hybrid DFT (HSE06) gives BaSrZrTiO6 [Pmm2] (remark: doubtful: it includes the strain energy of another functional's geometry) an energy of mixing from Ba2ZrTiO6 and Sr2ZrTiO6 in the P4mm structure of 4.015 meV/atom.